With HSE06 hybrid DFT, we obtain for a Mo-for-Ga substitution in monoclinic gallium oxide (charge +2, spin 1/2, on the Ga site with 6 O at a mean 2.00 Å, about Cs symmetry, nucleus: Ga with 6 O at 1.91 to 2.11 Å, 3.14 Å from the atom with the most spin, mean of 2 alike) a quadrupole coupling eQVzz/h of ⁶⁹Ga of 15.9 MHz, a field-gradient asymmetry η of 0.47, a net spin on the atom (in its Voronoi cell) of 0.011 electrons, a net s spin on the atom (in its PAW sphere) of 0.007 electrons, a net p spin on the atom (in its PAW sphere) of 0.005 electrons and a net d spin on the atom (in its PAW sphere) of 0.001 electrons.
Calculations on a vanadium-for-Al substitution in rhombohedral lanthanum aluminate (in its lowest form at each charge) with HSE06 hybrid DFT (remark: rough, as the host's stress is far from linear; not checked against measurements) yield a relaxation volume (charge +2, Fermi level at the valence band top) of 2.2 Å³, a relaxation volume (charge +2, Fermi level at the conduction band bottom) of -0.7 Å³, a slope of the formation energy with tensile biaxial strain in the (001) plane (charge +2, Fermi level at the valence band top) of -40 meV/% and a slope of the formation energy with tensile strain under uniaxial stress along [100] (charge +2, Fermi level at the valence band top) of -9 meV/%.
Calculations on missing O atom with N added, near the boundary of amorphous Al$_{2}$O$_{3}$ on amorphous InGa$_{3}$Zn$_{2}$O$_{8}$ (5.2 Å into the amorphous Al2O3 from interface 1) with HSE06 hybrid DFT (remark: one site in one model; a lower structure may be missing; includes a wider rearrangement of the stack; not checked against measurements) yield a binding energy (positive if bound) relative to a free N atom (charge +2 before and after) of 2.31 eV.
With r²SCAN+rVV10//rev-vdW-DF2, we obtain for atomic O adsorbed on Ru(0001) precovered with 1.3 cod per nm² (1.59 nm² cell, cod: 1,5-cyclooctadiene) (remark: the same calculation in rev-vdW-DF2 missed its lab check on clean surfaces; the clean surface's cell may differ in width) a change in adsorption energy from the clean surface (positive if weaker) of 0.06 eV.
With r2SCAN meta-GGA, we obtain for a freestanding (110) thin film (t = 1.12 nm) of hafnium nitride (Fm$\bar{3}$m) (7 atomic layers, 300 K, current along [1-10]) (remark: not checked against measurements; magnetic here, unlike the bulk, perhaps spuriously) a ballistic conductance per width of 11.1 G₀/nm, a ballistic conductance per cross-sectional area of 0.774 ×10¹⁵ S/m², a ratio to the bulk's ballistic conductance per area of 0.670, a ratio to the bulk's conductivity (at the same constant relaxation time) of 0.416 and a share of the ballistic conductance in the majority spin channel of 56 %.
With HSE06 hybrid DFT, we obtain for an O vacancy in the near-interface region of the SiO$_{2}$/4H-SiC stack with polar interfaces, model 3 (0.8 Å into the amorphous SiO2 from interface 1, the Si face, (0001), of 4H-SiC against SiO2, at a site bonded to 2 Si) (remark: one site in one model; this method missed its lab check) an isotropic Si-29 hyperfine coupling of the atom with the most spin (charge state +1) of -1228.5 MHz.
With r2SCAN meta-GGA, we obtain for an O atom (bonded to 3 In; 3.61 Å from the defect) at an O vacancy holding one H (charge +1; as H on metal; the missing O was bonded to 4 In; nearest metals In at 2.0 Å, In at 2.1 Å, In at 2.2 Å, In at 2.9 Å and In at 3.5 Å) in am-In$_{2}$O$_{3}$ (remark: not checked against measurements; a learned potential made the glass; without the cell's charged background, about 0.2 eV higher per unit of positive charge; with the core hole its sign may differ) an initial-state O 1s binding-energy shift (relative to its element's mean in the defect-free film) of -0.13 eV and an initial-state O 1s binding-energy shift (relative to the same atom without the defect) of -0.02 eV.
With r²SCAN on HSE06 geometries, we obtain for a complex of a Ge-for-Si substitution and a Hf-for-Si substitution in low quartz (silica) (charge -1, spin 1/2, about C1 symmetry, nucleus: Si with 4 O at 1.59 to 1.63 Å, 3.08 Å from the atom with the most spin) (remark: a lower, rearranged state exists) a net spin on the atom (in its Voronoi cell) of 0.004 electrons.